Simulation summary

Al1 Cd1 Cu1 Te3 in C222_1 by HSEsol → formation enthalpy -0.49 eV/atom
Cl1 F1 H1 Tl1(101) in Ima2 by r2SCAN+rVV10 → surface energy γ 0.33 J m⁻²